Calculated properties

## gas-phase oxidative addition Ru(PhEt) + CH4 → RuH(PhEt)(CH3), PhEt: ethylbenzene
PW6B95-D3(BJ) on a saddle from the learned potential OrbMol-v2 results
remark: not checked against measurements; DFT didn't confirm this saddle
transition-state energy without ZPE or thermal corrections vs. the free reactants (singlet route, step 1 of 2): 85.4 kJ/mol
transition-state energy without ZPE or thermal corrections vs. the free reactants (singlet route, step 2 of 2): 24.7 kJ/mol

## gas-phase oxidative addition of HBr to Ni(CO)₃ to form NiHBr(CO)₃
PBE0-D3(BJ) on a saddle from the learned potential OrbMol-v2 results
remark: not checked against measurements; DFT didn't confirm this saddle
transition-state energy without ZPE or thermal corrections vs. the free reactants (singlet route, step 2 of 2): 31.2 kJ/mol

## ligand-exchange pathway from PtF₆ + In(CH₃)₃ to Pt(CH₃)F₅ + In(CH₃)₂F in the gas phase
PBE0-D3(BJ) on a saddle from the learned potential OrbMol-v2 results
remark: not checked against measurements; DFT didn't confirm this saddle; strong spin-orbit coupling is left out
triplet TS1 electronic energy versus separated reactants, 2-step path: -296.1 kJ/mol

## gas-phase abstraction Rh(cod)Cp + Br → Rh(cyclo[CH2CH2CHCHCH2CHCHCH])Cp + HBr, cod: 1,5-cyclooctadiene
PBE0-D3(BJ) on a saddle from the learned potential OrbMol-v2 results
remark: not checked against measurements; DFT didn't confirm this saddle
saddle-point electronic energy relative to the reactant asymptote on the doublet potential energy surface: -41.9 kJ/mol

## gas-phase addition MoO₂(pentane-2,4-dionato)2 + NH₃ → Mo(NH₂O)(pentane-2,4-dionato)2(OH), acac: acetylacetonate
PW6B95-D3(BJ) on a saddle from the learned potential OrbMol-v2 results
remark: not checked against measurements; DFT didn't confirm this saddle
transition-state energy without ZPE or thermal corrections vs. the free reactants (singlet route, step 2 of 2): 256.6 kJ/mol

## gas-phase protolysis NbH3Cp2 + HCl → NbH3CpCl + CpH
ωB97M-V on a saddle from the learned potential OrbMol-v2 results
remark: not checked against measurements; DFT didn't confirm this saddle
singlet TS electronic energy with respect to the isolated reactants: 170.0 kJ/mol

## gas-phase protolysis Pt(CH3)3Cp + HCl → Pt(CH3)3Cl + CpH
PW6B95-D3(BJ) on a saddle from the learned potential OrbMol-v2 results
remark: not checked against measurements; DFT didn't confirm this saddle
singlet TS electronic energy with respect to the isolated reactants: 45.3 kJ/mol

## gas-phase oxidative addition Ru(cod)(CO)2 + HCl → RuH(cod)Cl(CO)2, cod: 1,5-cyclooctadiene
r²SCAN-D4 on a saddle from the learned potential OrbMol-v2 results
remark: not checked against measurements; DFT didn't confirm this saddle
transition-state energy without ZPE or thermal corrections vs. the free reactants (singlet route, step 2 of 2): -22.7 kJ/mol

## gas-phase reaction RuCl₃I + HI → RuCl₂I₂ + HCl
ωB97M-V on a saddle from the learned potential OrbMol-v2 results
remark: not checked against measurements; DFT didn't confirm this saddle; a ground state's spin is unsure
singlet TS electronic energy with respect to the isolated reactants: 44.7 kJ/mol

## gas-phase oxidative addition TaHCp2 + GeH4 → TaH2(GeH3)Cp2
PW6B95-D3(BJ) on a saddle from the learned potential OrbMol-v2 results
remark: not checked against measurements; DFT didn't confirm this saddle; strong spin-orbit coupling is left out
triplet TS2 electronic energy versus separated reactants, 2-step path: 127.1 kJ/mol

## the gas-phase oxidative addition TaHCp2 + PH3 → TaH2(PH2)Cp2
PBE0-D3(BJ) on a saddle from the learned potential OrbMol-v2 results
remark: not checked against measurements; DFT didn't confirm this saddle; strong spin-orbit coupling is left out
transition-state electronic energy relative to the separated reactants, triplet path: 144.4 kJ/mol

## ligand-exchange pathway from Mo(CH₂CHCH₂)₄ + Zn(C₂H₅)₂ to Mo(CH₂CHCH₂)₃(C₂H₅) + Zn(CH₂CHCH₂)(C₂H₅) in the gas phase
PW6B95-D3(BJ) on a saddle from the learned potential OrbMol-v2 results
remark: not checked against measurements; DFT didn't confirm this saddle
singlet TS electronic energy with respect to the isolated reactants: 98.4 kJ/mol

## the gas-phase oxidative addition MoHCp(CO)2 + N2H4 → MoH(NH2)2Cp(CO)2
ωB97M-V on a saddle from the learned potential OrbMol-v2 results
remark: not checked against measurements; DFT didn't confirm this saddle
singlet TS electronic energy with respect to the isolated reactants: 107.9 kJ/mol

## the gas-phase ligand exchange VCl4 + Zn(C2H5)2 → V(C2H5)Cl3 + Zn(C2H5)Cl
ωB97M-V on a saddle from the learned potential OrbMol-v2 results
remark: not checked against measurements; DFT didn't confirm this saddle
saddle-point electronic energy relative to the reactant asymptote on the doublet potential energy surface: -8.6 kJ/mol

## gas-phase ligand exchange MgCp2 + Al(CH3)3 → Mg(CH3)Cp + Al(CH3)2Cp
r²SCAN-D4 on a saddle from the learned potential OrbMol-v2 results
remark: not checked against measurements; DFT didn't confirm this saddle
transition-state energy without ZPE or thermal corrections vs. the free reactants (singlet route, step 1 of 2): -14.8 kJ/mol

## gas-phase ligand exchange PtH2(CH3)Cp + AlH3 → PtH3Cp + AlH2(CH3)
PW6B95-D3(BJ) on a saddle from the learned potential OrbMol-v2 results
remark: not checked against measurements; DFT didn't confirm this saddle
transition-state energy without ZPE or thermal corrections vs. the free reactants (singlet route, step 2 of 2): -25.1 kJ/mol

## the gas-phase oxidative addition RuH2(PF3)3 + SiH4 → RuH3(SiH3)(PF3)3
ωB97M-V on a saddle from the learned potential OrbMol-v2 results
remark: not checked against measurements; DFT didn't confirm this saddle
transition-state energy without ZPE or thermal corrections vs. the free reactants (singlet route, step 2 of 2): -109.0 kJ/mol

## silylation channel of the gas-phase MoI₄ + Si₂H₆ reaction leading to Mo(SiH₃)I₃ + SiH₃I
PBE0-D3(BJ) on a saddle from the learned potential OrbMol-v2 results
remark: not checked against measurements; DFT didn't confirm this saddle
transition-state electronic energy relative to the separated reactants, triplet path: 69.2 kJ/mol

## ligand-exchange pathway from MoO₂F₂ + TiCl₄ to MoO₂ClF + TiCl₃F in the gas phase
ωB97M-V on a saddle from the learned potential OrbMol-v2 results
remark: not checked against measurements; DFT didn't confirm this saddle
transition-state energy without ZPE or thermal corrections vs. the free reactants (singlet route, step 1 of 2): -14.9 kJ/mol